First-principles data

r2SCAN+rVV10 gives a free-standing (010) film of 6 cation layers cut from antipolar orthorhombic (Pbca) ZrO2 (indexed on a 10.1 × 5.3 × 5.1 Å cell, at +1.5% biaxial strain, bare) (remark: not checked against measurements; it may have no barrier to the lower form; only metastable) a surface energy (mean of both faces, relative to the equally strained crystal) of 1.8 J/m2, an energy relative to the bulk monoclinic (P21/c) phase without strain of 541.0 meV per cation, an energy above the lowest structure found for this film of 37 meV per cation and a magnitude of the difference between its faces' vacuum levels of 0.00 eV. LAK on r2SCAN geometries predicts that an In atom (bonded to 6 O; 3.67 Å from the defect) at interstitial H (charge -1; as a hydroxyl; nearest metals Zn at 2.3 Å, Zn at 2.4 Å, Zn at 2.7 Å, In at 2.7 Å and In at 3.0 Å) in amorphous In-Zn mixed oxide with a molar In-to-Zn ratio of 2:1 (remark: such values missed their lab check, which had only other elements; a learned potential made the glass; it may ionize in a larger cell; metals trap two of the electrons, and in HSE06 such forms are almost never as stable as charge +1) has a quadrupole coupling C_Q of ¹¹⁵In of -327 MHz. BEEF-vdW on rev-vdW-DF2 geometries predicts that an ordered monolayer of the thiol C11H24OS (R-SH → RS* + H*, R = 11-hydroxyundecyl, H* on a surface anion) on unmodified GaN (10-10) surface (coverage 3.04 molecules nm⁻², 1 per surface cell) (remark: not checked against measurements) has a reaction energy per molecule (from the uncoated surface and the gas, negative if favourable) of -3.22 eV. GGA-PBEsol predicts that interstitial Mo in Al8Mo3 (C2/m) (cell with β = 101°) (remark: the same calculation in r2SCAN missed its lab check on diffusion in compounds; its lowest form is Mo on Al's site plus Al interstitial; a lower path may exist; the path runs obliquely to this direction) has a migration barrier (along c) of 0.85 eV, an activation energy of diffusion, formation plus migration (along c, stoichiometric crystal at 300 °C) of 6.16 eV and a saddle-point energy relative to the unreconstructed defect (along c) of 0.58 eV. r²SCAN gives Zr diffusion by exchange with a vacancy in WC (P-6m2, hexagonal) (at a W lattice site with a paired W vacancy, rich limits bounded by the pure elements or by spontaneously forming vacancies, no competing compounds included) (remark: this method missed its lab check; may not be converged with the cell's size; diffusion in real samples may be far faster) an activation energy of diffusion with equilibrium vacancies (W-rich) of 9.70 eV and an activation energy of diffusion with equilibrium vacancies (C-rich) of 9.24 eV. r2SCAN+rVV10//rev-vdW-DF2 predicts that SiH<sub>3</sub>Cl* dissociation into SiH<sub>2</sub>Cl* and H* on the Si-terminated (112) surface of tetragonal WSi<sub>2</sub> with 12.9 preadsorbed O atoms per nm² (cell cross-section 1.24 nm^2) (remark: the same calculation in rev-vdW-DF2 missed its lab check on clean surfaces' barriers; the surface itself rearranges; may include a further rebuilding of the surface) has a reverse activation barrier from the separately adsorbed products of 1.50 eV and an energy of the transition state relative to the gas-phase reactant of 0.70 eV. HSE06 + one-dimensional multiphonon theory gives an interstitial B atom (B<sub>i</sub>) in C (Fd-3m, cubic) (total magnetic moment 0 μB for q = -1 and 1 μB for q = -2, metastable configuration at q = -1) (remark: the same atoms are lower as another defect; such values missed their lab check badly, and real capture can be far faster) a direct multiphonon capture cross-section at 300 K (electron capture at charge -1) of 1.9e-18 cm², a direct multiphonon capture cross-section at 150 K (electron capture at charge -1) of 2.3e-19 cm², a direct multiphonon capture cross-section at 450 K (electron capture at charge -1) of 4.8e-18 cm², a direct multiphonon capture coefficient at 300 K (electron capture at charge -1) of 3.2e-11 cm³/s and an activation energy of the capture cross-section near 300 K (electron capture at charge -1) of 0.07 eV. PBEsol on rescaled r2SCAN geometries predicts that one hydrogen atom introduced into the amorphous W<sub>64</sub>B<sub>20</sub>N<sub>16</sub> structure (ZPE-uncorrected, 1.74, 1.79 and 1.86 Å from nearby tungsten atoms, at the highest TS of one cell's lowest-barrier percolating path) (remark: not checked against measurements; for H in metallic glasses such barriers are mostly above the measured ones; a learned potential made the glass) has an activation energy of permeation (per atom, from H2 gas) of 0.92 eV and an activation energy of diffusion of 1.14 eV. rev-vdW-DF2//r2SCAN+rVV10 gives MoCl<sub>5</sub> on free-standing monolayer MoS<sub>2</sub> with 1/16 of the top-layer S atoms removed (coverage 0.72 per nm², reacted: split into MoCl4 (unbound) and Cl (on Mo), 1 Mo-Cl bond opened) (remark: not checked against measurements; other products may be lower) a reactive adsorption energy from the gas (negative if exothermic) of -1.08 eV. r²SCAN gives Mn migration by the interstitial mechanism in cubic BAs (F-43m) (path: the lowest for long-range travel, charge 0) (remark: not checked against measurements) a migration barrier of 1.83 eV, a migration volume (positive if pressure raises the barrier) of 5.6 Å³, a slope of the migration barrier with tensile biaxial strain in the (001) plane (minimum over orientations) of -99 meV/%, a slope of the migration barrier with tensile biaxial strain in the (001) plane (maximum over orientations) of -46 meV/%, a slope of the migration barrier with tensile strain under uniaxial stress along [110] (minimum over orientations) of -109 meV/% and a slope of the migration barrier with tensile strain under uniaxial stress along [110] (maximum over orientations) of 30 meV/%. HSE06 on r2SCAN+rVV10 geometries gives h-BN-like ZnO with 8.33% Ca substitution on the cation sublattice, layers constrained to be planar (Zn<sub>44</sub>Ca<sub>4</sub>O<sub>48</sub> SQS supercell, one configuration, coherent with wurtzite (0001) at -2% biaxial strain) (remark: this method missed its lab check) a calculated band gap (counting any defect levels) of 2.8 eV. r2SCAN+rVV10 on rescaled rev-vdW-DF2 geometries predicts that N diffusion into the stepped Rh(211) surface (N areal density 1.4 nm⁻², from the energetically preferred site in the top 2.15 Å to that 2.15–4.3 Å below the surface) (remark: not checked against measurements; the slab may have a lower magnetic state; not the effective barrier, as the route passes a lower minimum that would trap the atom) has an energy of the saddle point relative to the starting site (without zero-point energy) of 2.34 eV.